First-principles data

Ba3ZrFe2O9 [P-3m1], S-for-O substitution (next to 2 Fe), 11.1% S
functional: GAM
remark: doubtful: the moment doesn't fit the electron count, so bands are partly filled on this k-mesh
net μ_spin per cell: 8.24 Bohr magnetons
maximum local spin moment: 3.442 Bohr magnetons